- HfTaWB2 in Amm2, #38: r²SCAN modulus of rigidity (G) 170 GPa, Young's modulus 418 GPa
- LaSbO4(100) slab in P2_1/c, #14: r²SCAN E_surf 0.90 J m-2
- Sr3NdGe4O12 in Ia-3, #206: r2SCAN+rVV10 (remark: 4f moments left out) net magnetization 0.00 μ_B/atom
- Sc3ReOs2Ge2B in Amm2, #38: r2SCAN, with independent particles thin-film extinction coefficient (k) at λ = 365 nm 2.64, index of refraction of the film at 365 nm 3.76